DFT results

Task: estimate the HSE06 hybrid DFT result for a sheet of WS2.
Answer: computed direct gap Eg,dir 2.304 eV

Task: estimate the r2SCAN meta-GGA result for B2 KCl.
Answer: computed direct gap Eg,dir 5.672 eV
When KCl (NaCl structure, Fm-3m) is measured, the band gap is 8.5 eV (approximate value).